According to r2SCAN+rVV10, La₅Np₂S₁₂ [C2/m] has a net μ_spin (SOC) of 4.74 μB per formula unit.
According to DFT (r2SCAN), Ce₄PaS₁₀ [I4/m] has a net μ_spin (SOC) of 0.94 μB per formula unit.
At the DFT (r2SCAN) level, V5Ru4Pt [P4/mmm] shows a net μ_spin (SOC) of 0.93 μB per formula unit.
According to r2SCAN+rVV10, La8Sn3Bi3 [C2] has a net μ_spin (SOC) of 0.99 μB per formula unit.
According to DFT (r2SCAN), SrIrO₃ [R3̄c] has a net μ_spin (SOC) of 0.53 μB per formula unit.
At the DFT (r2SCAN) level, TaNi₉Al₂ [P4/mmm] shows a net μ_spin (SOC) of 0.77 μB per formula unit.
At the DFT (r2SCAN) level, Hf₃ZrN₃ [I4̄3m] shows a net μ_spin (SOC) of 0.26 μB per formula unit.
At the r2SCAN+rVV10 level, Sr3Ca2Ir [C2/c] shows a net μ_spin (SOC) of 0.21 μB per formula unit.
At the r2SCAN+rVV10 level, Ba₄PtSBr₂ [P2/m] shows a net μ_spin (SOC) of 1.43 μB per formula unit.
According to DFT (r2SCAN), Y5Ir2Pd [I4/mcm] has a net μ_spin (SOC) of 0.38 μB per formula unit.
According to r2SCAN+rVV10, Rb₂AgU₃S₈ [Cm] has a net μ_spin (SOC) of 4.68 μB per formula unit.
At the DFT (r2SCAN) level, Sr3CaAu [Cm] shows a net μ_spin (SOC) of 0.05 μB per formula unit.